Task: estimate the r2SCAN result for an In atom (bonded to 6 O; 2.58 Å from the defect) at interstitial H (charge +1; as a hydroxyl; nearest metals In at 2.6 Å, In at 2.6 Å, In at 2.6 Å, Ga at 2.7 Å and In at 2.8 Å) in amorphous In-Ga-Zn oxide (In:Ga:Zn = 3:1:1) (remark: such values missed their lab check, which had only other elements; a learned potential made the glass; includes a lasting rearrangement of the glass).
Answer: quadrupole coupling C_Q of ¹¹⁵In 162 MHz and field-gradient asymmetry η 0.85

Q: What does rev-vdW-DF2 give for the reaction Al(C₂H₅)Br* → AlBr* + C₂H₅* on Al-terminated D0₂₃-ZrAl₃(110) (remark: this method puts whole depositions too far uphill)?
A: The reaction energy (each species adsorbed separately) is 0.40 eV.

Task: estimate the ωB97M-V//ωB97X-D3(BJ) result for the gas-phase ligand exchange Ir(EtCp)(CO)2 + Al(CH3)3 → Ir(CH3)(CO)2 + Al(EtCp)(CH3)2.
Answer: Eckart tunneling factor at the highest transition state (100 °C) 1, Eckart tunneling factor at the highest transition state (200 °C) 1, Eckart tunneling factor at the highest transition state (300 °C) 1 and Eckart tunneling factor at the highest transition state (400 °C) 1

Q: What does PBEsol on r²SCAN geometries give for Mg on Ta's site in amorphous Ta39Al14N47 (mean over sites) (remark: not checked against measurements; a learned potential made the glass)?
A: The substitution energy (against bulk Mg and bulk Ta) is 0.70 eV.

Q: What does r²SCAN ΔSCF on r²SCAN+rVV10 geometries give for an O atom (bonded to H and P; donating an H bond to O; one of 2 alike) of intact adsorbed BuPO3H2 on surface-hydroxylated m-ZrO₂(1̄11) (4.5 OH_br/nm²) (coverage 0.75 per nm²) (remark: its lab check passed, but had no case like this; at best metastable, as a reacted form is lower)?
A: The core-level O 1s binding energy (from the vacuum level of the adsorbate-free surface, calibrated to one measured line) is 537.33 eV, the core-level O 1s binding-energy shift (relative to the substrate's own line) is 2.67 eV, the initial-state part of the O 1s shift (relative to the substrate's own line) is 1.01 eV and the final-state (screening) part of the O 1s shift (relative to the substrate's own line) is 1.66 eV.

Task: estimate the ωB97M-V/SMD//B3LYP-D4 result for the second intermediate in the aqueous oxidation of the Ge-Ge bond of Ge(OH)2-Ge on an edge of a ten-atom cage cut from germanium and capped with H, as on a (100) face (a cluster model of germanium) by peracetic acid (3 further explicit waters, etchant at 1 mol/L, multistep oxidation; at this point: adduct).
Answer: Ge-Ge Wiberg bond order (bond to the leaving group) 0.92, intrinsic atomic orbital charge on the central Ge 0.88 e and intrinsic atomic orbital charge on the leaving Ge 0.03 e

Task: estimate the r2SCAN result for diffusion of the pair of substitutional Ta and a vacancy on Al sites along the Σ3 (112)[1-10] symmetric tilt grain boundary in L12 Al3Sc (remark: not checked against measurements).
Answer: migration barrier (along [1-10]) 2.80 eV, migration barrier (along [11-1]) 2.72 eV, migration barrier in the easiest direction minus the bulk's 1.15 eV and migration barrier in the easiest direction minus the bulk's, plus the segregation energy -0.61 eV

Q: What does RPBE ΔSCF on r²SCAN+rVV10 geometries give for a surface Ti atom (bonded to 5 N, and to S of the adsorbate; level with the adsorbate-free surface's top heavy atom) beside intact adsorbed COS on TiN(100) (clean surface) (coverage 0.86 per nm²) (remark: its lab check passed, but had no case like this)?
A: The core-level Ti 2p3/2 binding-energy shift (relative to the substrate's own line) is 0.08 eV.